DFT results

Within r²SCAN shifted to the HSE06 gap, monoclinic PtAg2Cl2F4 (space group C2/m, monoclinic) is found to have a computed onset energy in excess of the band gap Eg of 0.45 eV, an E_onset (direct absorption, α = 10/μm) of 3.52 eV, a direct-transition absorption coefficient α(589 nm) of 0.00 per μm and a limiting efficiency of a 0.5-micrometre-thick solar cell based on the direct absorption spectrum of 4.3 %.
Within r²SCAN+rVV10 shifted to the HSE06 gap, hexagonal AuCN (space group P6mm, hexagonal) is found to have a computed onset energy in excess of the band gap Eg of 0.49 eV, an E_onset (direct absorption, α = 10/μm) of 2.23 eV, a direct-transition absorption coefficient α(589 nm) of 6.4 per μm and a limiting efficiency of a 0.5-micrometre-thick solar cell based on the direct absorption spectrum of 15.7 %.
Within r²SCAN shifted to the HSE06 gap, monoclinic Eu6Mg7H26 (europium magnesium hydride) (space group C2/m, monoclinic) is found to have a computed onset energy in excess of the band gap Eg of 0.14 eV, an E_onset (direct absorption, α = 10/μm) of 2.40 eV, a direct-transition absorption coefficient α(589 nm) of 0.023 per μm and a limiting efficiency of a 0.5-micrometre-thick solar cell based on the direct absorption spectrum of 17.2 %.
orthorhombic Tl5PS4Cl2 (space group Amm2, orthorhombic) was studied in r²SCAN+rVV10 shifted to the HSE06 gap, where its computed onset energy in excess of the band gap Eg equals 0.49 eV, its E_onset (direct absorption, α = 10/μm) equals 3.16 eV, its direct-transition absorption coefficient α(589 nm) equals 0.00 per μm and its limiting efficiency of a 0.5-micrometre-thick solar cell based on the direct absorption spectrum equals 12.2 %.